First-principles data

formula & symmetry & functional & ε$_2$ at 3 eV excluding the intraband (Drude) term & ε$_2$ at 5 eV excluding the intraband (Drude) term \\
\hline
Sr$_2$Zn$_4$InSi$_3$ & P-4m2 & DFT-r2SCAN & 23 & 6.5 \\